First-principles data

scalar-relativistic ωB97M-V gives an isolated pair of neutral V and Bi atoms (lowest electronic state found, relative to the separate atoms) (remark: not checked against measurements) an interaction energy (0.3 Å apart) of 10608.8 eV, an interaction energy (0.35 Å apart) of 7067.7 eV, an interaction energy (0.4 Å apart) of 4834.8 eV, an interaction energy (0.45 Å apart) of 3426.8 eV, an interaction energy (0.5 Å apart) of 2499.9 eV and an interaction energy (0.6 Å apart) of 1382.8 eV.
DFT-r2SCAN predicts that InAs (space group F-43m) doped with 6.6×10²⁰ cm⁻³ Si occupying 3.7% of the As sublattice (periodic array of neutral dopants, at the undoped r2SCAN+rVV10 lattice, no spin-orbit coupling) (remark: not checked against measurements) has a Fermi level below the valence band edge (undoped host with as many holes in jellium) of 0.203 eV.
ωB97M-V//ωB97X-D3(BJ) predicts that the homogeneous gas-phase protolytic reaction between Ga(CH<sub>3</sub>)<sub>3</sub> and HCOOH producing Ga(HCOO)(CH<sub>3</sub>)<sub>2</sub> and CH<sub>4</sub> (remark: this method missed its lab check on activation energies) has an activation enthalpy at 298 K (from separated reactants, singlet path) of -27.4 kJ/mol.
r2SCAN+rVV10 predicts that single Sb atom on a freestanding h-BN monolayer with a tetravacancy made by removing one boron atom and its three nearest neighbours (where it lands, in a periodic sheet of 68 atoms) has a highest filled level relative to the vacuum (on the atom's side) of -4.92 eV and a lowest empty level relative to the vacuum (on the atom's side) of -3.49 eV.
transition-state theory on RPBE-D3(0) on r2SCAN+rVV10 geometries predicts that a single CO<sub>2</sub> molecule interacting with a perfect freestanding hexagonal SiO<sub>2</sub> bilayer (remark: not checked against measurements; rough, by a factor of ten or more; no tunnelling) has a log10 of the rate of crossing the barrier through the sheet in s⁻¹ (per opening, from the gas at 1 bar, 25 °C) of -12.5 and a log10 of the rate of crossing the barrier through the sheet in s⁻¹ (per opening, from the gas at 1 bar, 400 °C) of -3.0.
DFT-r2SCAN gives the Σ75 (7-51)[11-2] symmetric tilt grain boundary in bcc W (remark: not checked against measurements) a work of separation of 4.95 J/m².
RPBE predicts that S_Al at the metastable Σ5 (310)[001] STGB in θ-CuAl<sub>2</sub> (one solute atom per 0.91 nm²) (remark: not checked against measurements) has a Rice-Wang change in the work of separation per solute atom (negative if embrittling) (solute at its most stable site on either fracture surface) of -0.59 eV.
ωB97M(2)//PBE0-D3(BJ) predicts that the gas-phase reaction Sb(NEt2)3 → Sb(NEt2)2 + NEt2 (remark: not checked against measurements) has a bond dissociation enthalpy at 298 K of 235.7 kJ/mol.
DFT-HSE06 predicts that a substitutional Os impurity at the Ga site in InGaZnO<sub>4</sub> (P2/m, no. 10) (Ga and Zn ordered in rows, charge +3, spin 1, about Cs symmetry, nucleus: O with 1 Ga at 1.93 Å, 1 Os at 2.06 Å and 2 Zn at 2.10 Å, 2.06 Å from the atom with the most spin) has a principal ¹⁷O hyperfine value (smallest in size) of 0.09 MHz, a principal ¹⁷O hyperfine value (middle in size) of 2.45 MHz, a principal ¹⁷O hyperfine value (largest in size) of 6.64 MHz and a core-polarization part of the isotropic ¹⁷O hyperfine coupling of 0.77 MHz.
HSE06 on r2SCAN+rVV10 geometries predicts that zinc blende Zn0.67Mg0.33O with uncompensated vacancies on 6.25% of the O sites (stress-free, one quasi-random Zn32Mg16O45 cell) (remark: this method missed its lab check) has a calculated band gap (counting any defect levels) of 2.65 eV.
r2SCAN-D4//PBE0-D3(BJ) gives the gas-phase reaction Cu(dmamp)2 → Cu(dmamp) + dmamp (dmamp: 1-dimethylamino-2-methyl-2-propoxo) (remark: not checked against measurements) a bond dissociation enthalpy at 298 K of 362.8 kJ/mol.
PBEsol ΔSCF on HSE06 geometries predicts that an O atom (bonded to 3 Hf at 2.04 to 2.09 Å; 5.0 Å into the amorphous HfO2 from the interface) in a stack of HfO2 on In-terminated InP(001) (remark: atoms' shifts narrowly missed their lab check; one small model of the interface) has a core-level O 1s binding-energy shift (relative to the mean line inside the amorphous HfO2) of -0.04 eV, an initial-state part of the O 1s shift (relative to the mean line inside the amorphous HfO2) of -0.10 eV and a final-state (screening) part of the O 1s shift (relative to the mean line inside the amorphous HfO2) of 0.06 eV.
DFT-r2SCAN predicts that Cl substituting for Si at the coincidence interface of Si-terminated CoSi2(111) with bcc Ta(110) (one solute atom per 1.22 nm², matched at 5:8 surface cells, rotated by 24.7°, Ta strained by 0.5% and -1.5%) (remark: not checked against measurements; an idealized interface, with no sites tried inside the Ta; the conductor would break within itself first) has a free-surface segregation energy from a substitutional site in bulk CoSi2 (negative if bound) (solute on the Ta fracture surface) of -4.87 eV.
transition-state theory on PBE0-D3(BJ) predicts that the gas-phase reaction Nb(NtBu)(NEt2)3 + H2 → Nb(NtBu)H(NEt2)2 + HNEt2 (remark: not checked against measurements) has a log10 of the rate per molecule in s⁻¹ under 100 Pa of the co-reactant (200 °C) of -8.1, a log10 of the rate per molecule in s⁻¹ under 100 Pa of the co-reactant (300 °C) of -6.1 and a log10 of the rate per molecule in s⁻¹ under 100 Pa of the co-reactant (400 °C) of -4.7.
PBE0-D3(BJ) gives the gas-phase reaction ZnH(OtBu) → Zn(OtBu) + H a bond dissociation enthalpy at 298 K of 324.5 kJ/mol and a reaction entropy at 298 K and 1 bar of 113 J/(mol K).
r2SCAN+rVV10 predicts that HfCp2Me2 adsorbed on diamond(100)-(2×1), with one H on each dimer atom (coverage 0.99 per nm², intact) has a net Bader charge on the adsorbate of -0.01 e and a vacuum level shift on adsorption of 0.11 eV.